First-principles data

| crystal | system | method | remark | result |
|---|---|---|---|---|
| reaction HCOOH* → CHOH* + O* on Rh(111) precovered with 1.3 hfac per nm² | 1.57 nm² cell, hfac: hexafluoroacetylacetonate | rev-vdW-DF2 | this method missed its lab check on clean surfaces' barriers; the barrier may be too high, as the path starts above the reactants' lowest state | energy barrier for the surface reaction from the adsorbed initial state 1.04 eV; reverse activation energy relative to the separately adsorbed products 0.88 eV |
| aqueous cleavage of the Ti-N bond of Ti(NH2)3-NHTi(NH2)3 (a cluster model of a nitrogen-rich nitride of Ti) by water | hydrolyzed in pure water, 3 more waters included explicitly | PBE0-D3(BJ)/SMD//B3LYP-D4 | this method missed its lab check; the metal has fewer neighbors than in many solids, so may react far more easily than its film; the metal may hold too few waters; ωB97M-V's barriers on metals are below measured ones; forms with a further bridge, which can be much lower, were left out | log10 of the reaction rate per bond in 1/s from the Eyring equation for pure water at 25 °C 8.2 |
| sixth transition state in the aqueous cleavage of the Si-N bond of Si(NH2)2(OH)-NHSiH3 (a cluster model of silicon nitride) by water | 6 further explicit waters, in pure water, associative path; at this point: Si-N breaks | ωB97M-V/SMD//B3LYP-D4 | - | WBI(Si–N_leaving) 0.22; IAO net charge q(Si) of the central atom 1.77 e; IAO charge on the leaving N -0.96 e |
| atomic P on the Pd(100) surface | 1.6 P atoms/nm², most stable site | RPBE on rescaled rev-vdW-DF2 geometries | the same calculation in rev-vdW-DF2 missed its lab check on pure metals | E<sub>ads</sub>(P) vs. PH<sub>3</sub>(g) − 3/2 H<sub>2</sub>(g) (exothermic if < 0) -2.47 eV |
| Ga-Zn-O in the amorphous phase (Ga:Zn at. ratio 2:1) | hydroxyl's O at interstitial H (charge +1) | LAK with a full core hole on r²SCAN geometries | such values missed their lab check; a learned potential made the glass; some sites include a lasting rearrangement of the glass | mean O K-edge absorption onset over 32 sites (cross-section threshold 0.25 Mb, 1 eV broadening, calibrated to the measured ZnO peak) 533.96 eV; O K-edge XANES onset energy (minimum across 32 sites, 0.25 Mb cross-section criterion, 1 eV broadening, energy scale aligned with the measured ZnO peak) 533.20 eV; maximum O K-edge absorption onset over 32 sites (cross-section threshold 0.25 Mb, 1 eV broadening, calibrated to the measured ZnO peak) 534.72 eV; 1σ scatter of the O K-edge XAS onset over 32 sites 0.38 eV; photon energy at which the O K-edge absorption cross-section rises to 0.25 Mb (mean of the 12 sites where the absorber is bonded to 2 Ga, 1 eV broadening, calibrated on the experimental ZnO peak) 534.07 eV; mean O K-edge absorption threshold energy over the 10 sites coordinated to 1 Ga and 1 Zn (defined at 0.25 Mb, 1 eV broadening, energy axis calibrated on the measured ZnO peak) 533.79 eV |
| Ga-Zn-O in the amorphous phase (Ga:Zn at. ratio 1:1) | Zn atom (with a share of the trapped electrons; neighbours O at 1.96, 2.01 and 2.21 Å; nearest metal Ga at 2.38 Å; 1.82 Å from the defect) at an O vacancy with one H 4.0 Å away (charge -1; as H on metal; the missing O was bonded to 2 Ga and 2 Zn; the metals nearest to the vacant site are Ga at 1.3 Å, Zn at 1.8 Å, Zn at 2.1 Å, Zn at 3.2 Å and Zn at 3.4 Å) | LAK ΔSCF on r²SCAN geometries | not checked against measurements; a learned potential made the glass; metals trap two of the electrons; without the cell's charged background, about 0.2 eV higher per unit of positive charge | Zn 2p core-level shift (CLS) from the mean Zn binding energy in the pristine film -0.55 eV |
| Pt monomer at a close-packed step on V(110) | - | transition-state theory on RPBE with PBEsol's prefactor | the same calculation in r2SCAN+rVV10 missed its lab check on barriers; the program warned about an electronic state | terrace hopping rate per path at 25 °C 82000 s⁻¹; terrace hopping rate per path at 100 °C 2.3e+06 s⁻¹; terrace hopping rate per path at 250 °C 1e+08 s⁻¹; terrace hopping rate per path at 400 °C 8.6e+08 s⁻¹ |
| Sc adatom on a free-standing 1H-MoTe<sub>2</sub> monolayer with a V_Te2 column vacancy (top and bottom Te of the same column missing) | adsorption site, 61-atom periodic sheet | r²SCAN+rVV10 | - | highest occupied molecular orbital (HOMO) energy with respect to the vacuum on the atom's side of the sheet -4.59 eV; E<sub>LUMO</sub> vs. vacuum level on the side with the atom -3.91 eV |
| Ca-doped polar orthorhombic Hf<sub>0.75</sub>Zr<sub>0.25</sub>O<sub>2</sub> (Pca2₁) with Ca on 6.25% of cation sites and charge-compensating vacancies on 3.12% of O sites | at zero stress, single quasirandom Hf<sub>23</sub>Zr<sub>7</sub>Ca<sub>2</sub>O<sub>62</sub> supercell without domain walls, tensor axes: 1 long axis, 3 along P (P = 0 in fluorite) | r²SCAN+rVV10 | not checked against measurements | elastic stiffness coefficient c44 (Voigt notation) 87 GPa; elastic stiffness coefficient c55 (Voigt notation) 80 GPa; elastic stiffness coefficient c66 (Voigt notation) 112 GPa |
| bare bixbyite In2O3(111) | Cl atom (bonded to Hf; one of 3 alike) of intact adsorbed HfCl4, coverage 0.56 per nm² | PBEsol ΔSCF on r²SCAN+rVV10 geometries | its lab check passed, but had no case like this; partly dissociated, with a bond stretched by over 18%; at best metastable, as a reacted form is lower | BE(Cl 2p3/2) relative to E<sub>vac</sub> of the surface prior to adsorption (single-line experimental calibration) 203.82 eV |
| adsorbate-free Ta(110) | surface Ta atom (bonded to 10 Ta, and to 2 C of the adsorbate; 0.1 Å above the adsorbate-free surface's top heavy atom) beside reacted hexafluorobutadiene (split into 4 × F (on Ta) and C4F2 (on Ta)), coverage = 0.81/nm2 | RPBE ΔSCF on r²SCAN+rVV10 geometries | its lab check passed, but had no case like this; other products may be lower | BE(Ta 4f7/2) relative to the Fermi edge with single-line experimental calibration 22.12 eV; Ta 4f7/2 chemical shift referenced to the substrate's own Ta 4f7/2 line 0.55 eV |
| tetragonal rutile tin dioxide | Zn<sub>Sn</sub>-N<sub>O</sub> complex, charge 0, spin 1/2, about C1 symmetry, nucleus: N with 1 O at 1.34 Å and 2 Sn at 2.16 to 2.17 Å, part of the defect and with the most spin | HSE06 | - | ¹⁴N HFC principal value A<sub>ii</sub> (lowest in magnitude) -0.27 MHz; intermediate-magnitude principal value of the ¹⁴N hyperfine tensor -3.70 MHz; A(¹⁴N) principal value (largest in magnitude) 105 MHz; core contribution to A<sub>iso</sub>(¹⁴N) -36.5 MHz |